DFT results

[LDA] HgZn2Te3 in Imm2 (remark: without LO-TO splitting): ω_max(Γ) = 194 cm⁻¹